DFT results

Within r²SCAN, TaNbO5 [Pmc21] (-1.5% uniaxial strain parallel to [100]) is found to have a hole mass (harmonic mean over directions) of 1.684 m_e.